tetragonal MoRh4 (space group I4/mmm, tetragonal) by PBEsol => computed electronic band gap 0.00 eV
trigonal Ti3IrRhIn3 (space group P3, trigonal), point defect Co_Rh, 1 of 6 replaced by r²SCAN => electronic DOS in a window of about ±0.4 eV centered on the Fermi energy 0.530 states/eV per atom
monoclinic PtNi2Cu3 (space group Cm, monoclinic), point defect Pt_Cu^× (site 3 of 3), periodic cell with 36 atoms by r²SCAN (remark: doubtful) => spin polarization near E_F -47.04 %
tetragonal ZrCoSi (space group P4/nmm, tetragonal) by MACE-MPA-0 (machine-learned potential) => incompressibility 172 GPa
trigonal AcScTeO6 (space group P312, trigonal), (11-20) surface, 8.0-Å-thick slab by HSE06 => VBM depth below vacuum 7.59 eV
orthorhombic Ni3Al2 (space group Fdd2, orthorhombic), (100) surface, 6.3-Å-thick slab by LDA (remark: doubtful: the cells may differ in a second way, such as a distortion that only some of them made, so their differences needn't come from the stated change) => work function φ 4.89 eV
orthorhombic CsRbTlSb (space group Imm2, orthorhombic), (010) surface, 12.4-Å-thick slab by PET-OMat-S+D3(BJ) (machine-learned potential) => surface energy γ 0.23 J/m^2
Zr6TiBi2 (space group P31m), neutral Zr-on-Bi antisite, 27-atom cell by r²SCAN => electronic DOS in a window of about ±0.4 eV centered on the Fermi energy 0.807 states/eV per atom